Calculated properties

* Nb at the Σ11 (332) symmetric tilt grain boundary about [1-10] in bcc Mo, solute replacing Mo at 3.8 Å from the GB plane, coverage of 1 atom per 0.93 nm²: r2SCAN meta-GGA (remark: this method missed its lab check) solute segregation energy, referenced to a substitutional site in bulk Mo (negative values favour segregation) 0.04 eV